Computed values

| Compound | System | Method | Remark | Result |
|---|---|---|---|---|
| gaseous ReOCl | name: chlorooxorhenium | binary-encounter-Bethe (BEB) theory on G0W0 levels//ωB97X-D3(BJ) | not checked against measurements | electron-impact ionization rate constant (Maxwellian EEDF, Te = 2 eV) 4.1e-16 m³/s; electron-impact ionization rate constant (Maxwellian EEDF, Te = 3 eV) 2.9e-15 m³/s; electron-impact ionization rate constant (Maxwellian EEDF, Te = 5 eV) 1.7e-14 m³/s; electron-impact ionization rate constant (Maxwellian EEDF, Te = 10 eV) 7.9e-14 m³/s |
| Ti atom dissolved interstitially in amorphous Si₂N₂O | mean over cells' lowest sites | DD-PBE0 on r2SCAN geometries | not checked against measurements; a learned potential made the glass; the guest binds to a flaw of the glass in some cells; this method may prefer other sites | (+3/+2) level relative to the valence band maximum 0.92 eV; (+2/+1) level relative to the valence band maximum 1.95 eV |
| ligand redistribution Si(OCH₃)₄(g) + GeH₄(g) → SiH(OCH₃)₃(g) + GeH₃OCH₃(g) | - | ωB97M-V//ωB97X-D3(BJ) | - | Eckart tunneling correction factor for the highest transition state at 100 °C 1; Eckart tunneling correction factor for the highest transition state at 200 °C 1; Eckart tunneling correction factor for the highest transition state at 300 °C 1; Eckart tunneling correction factor for the highest transition state at 400 °C 1 |
| Mo atom dissolved interstitially in amorphous Na₂Si₂O₅ | Fermi level at mid-gap | PBEsol on r2SCAN geometries | not checked against measurements; a learned potential made the glass; a higher charge may be more stable | thermodynamically stable charge state 2 e |